Simulation summary

Formula & Symmetry & Functional & Result \\
\hline
orthorhombic InSiSb & Imm2 & r²SCAN+rVV10 & Λ at κ_cum/κ_L = 0.5 (r2SCAN phonon BTE, 300 K) 118.3 nm; τ_4ph⁻¹/τ_tot⁻¹ for heat-carrying modes (r2SCAN-BTE, T = 300 K) 17.9 % \\
Hg2ZnSe3 & Cc & DFT (r2SCAN) & Λ at κ_cum/κ_L = 0.5 (r2SCAN phonon BTE, 300 K) 20.9 nm; τ_4ph⁻¹/τ_tot⁻¹ for heat-carrying modes (r2SCAN-BTE, T = 300 K) 32.6 % \\
tetragonal Mg2HgZn2S5 & I-4m2 & DFT (r2SCAN) & Λ at κ_cum/κ_L = 0.5 (r2SCAN phonon BTE, 300 K) 12.2 nm; direction-averaged phonon thermal conductivity of the isotopically pure crystal at 300 K from the Boltzmann transport equation with r2SCAN 3.19 W m-1 K-1; τ_4ph⁻¹/τ_tot⁻¹ for heat-carrying modes (r2SCAN-BTE, T = 300 K) 22.0 % \\
Sn3Te4 & R-3m & r²SCAN+rVV10 & Λ at κ_cum/κ_L = 0.5 (r2SCAN phonon BTE, 300 K) 18.4 nm \\
rhombohedral Y2CSe & R-3m & DFT (r2SCAN) & Λ at κ_cum/κ_L = 0.5 (r2SCAN phonon BTE, 300 K) 23.7 nm; τ_4ph⁻¹/τ_tot⁻¹ for heat-carrying modes (r2SCAN-BTE, T = 300 K) 7.4 % \\
Gd4Te7 & P-4m2 & DFT (r2SCAN) & Λ at κ_cum/κ_L = 0.5 (r2SCAN phonon BTE, 300 K) 10.5 nm; τ_4ph⁻¹/τ_tot⁻¹ for heat-carrying modes (r2SCAN-BTE, T = 300 K) 8.4 %; increase in κ_L from natural abundance to isotopically pure at 300 K in r2SCAN 1.66 % \\
Cs2Sn2O3 & Pnma & r²SCAN+rVV10 & Λ at κ_cum/κ_L = 0.5 (r2SCAN phonon BTE, 300 K) 20.0 nm; τ_4ph⁻¹/τ_tot⁻¹ for heat-carrying modes (r2SCAN-BTE, T = 300 K) 9.5 % \\
trigonal AgPd2Se3 & P-3m1 & DFT (r2SCAN) & Λ at κ_cum/κ_L = 0.5 (r2SCAN phonon BTE, 300 K) 9.2 nm; τ_4ph⁻¹/τ_tot⁻¹ for heat-carrying modes (r2SCAN-BTE, T = 300 K) 17.4 % \\
orthorhombic PrMoN2 & Pnma & DFT (r2SCAN) & Λ at κ_cum/κ_L = 0.5 (r2SCAN phonon BTE, 300 K) 28.2 nm; τ_4ph⁻¹/τ_tot⁻¹ for heat-carrying modes (r2SCAN-BTE, T = 300 K) 5.3 % \\
rutile-type PdF2 & P42/mnm & DFT (r2SCAN) & Λ at κ_cum/κ_L = 0.5 (r2SCAN phonon BTE, 300 K) 24.8 nm; τ_4ph⁻¹/τ_tot⁻¹ for heat-carrying modes (r2SCAN-BTE, T = 300 K) 13.3 %; increase in κ_L from natural abundance to isotopically pure at 300 K in r2SCAN 1.14 % \\
rhombohedral Sn3Se4 & R-3m & r²SCAN+rVV10 & Λ at κ_cum/κ_L = 0.5 (r2SCAN phonon BTE, 300 K) 12.9 nm; τ_4ph⁻¹/τ_tot⁻¹ for heat-carrying modes (r2SCAN-BTE, T = 300 K) 8.4 % \\
orthorhombic Sc2CuS & Cmcm & DFT (r2SCAN) & Λ at κ_cum/κ_L = 0.5 (r2SCAN phonon BTE, 300 K) 13.7 nm; τ_4ph⁻¹/τ_tot⁻¹ for heat-carrying modes (r2SCAN-BTE, T = 300 K) 9.2 % \\